Computed values

[r²SCAN+rVV10] Wulff-shaped particle of α-PbO2-type (Pbcn) GeO2, Δμ_H2O = -1.0 eV relative to a free H2O molecule at 0 K, bulk and surface energies only (remark: this method missed its lab check; rough under about 2 nm): equivalent sphere diameter below which it is more stable than the rutile (P42/mnm) phase (at that phase's density) = 1.3 nm